Calculated properties

Within mBEEF, Br substituting for I (1-fold site) in AgTl2I3 (R-3) (1 in 18) (remark: doubtful: it includes the strain energy of another functional's geometry) is found to have a substitution energy of -0.29 eV.
Within PBEsol+SOC, a neutral Ni vacancy in NiZrF6 (R-3) (32-atom cell) (remark: doubtful) is found to have a net spin moment of the cell of 7.912 μB and a largest spin moment on one atom of 1.939 μB.
tetragonal Cu$_3$NiPt$_2$ (I4$_1$/amd, tetragonal) was studied in MACE-MPA-0 (machine-learned potential), where its lowest optical phonon at the zone centre (negative if imaginary) equals 63.80 cm⁻¹.
Sn substituting for Al (next to 4 As) in GaAl3P2As2 (P-4m2) (1 in 12) was studied in DFT (r2SCAN), where its lattice constant a equals 3.963 Å, its lattice constant c equals 11.17 Å, its mean distance from the doped site to its 4 nearest neighbours equals 2.632 Å and its change in volume per atom equals 1.520 %.